Calculated properties

| Compound | System | Method | Result |
|---|---|---|---|
| gaseous CoCl2(OH) | name: dichloro(hydroxo)cobalt | ωB97X-D3(BJ) | zero-point vibrational energy 0.421 eV; harmonic wavenumber of the lowest-frequency vibration 106 1/cm; highest harmonic vibrational frequency 3868 1/cm |
| gaseous SOCl | name: chlorooxosulfur | ωB97X-D3(BJ) | zero-point vibrational energy 0.128 eV |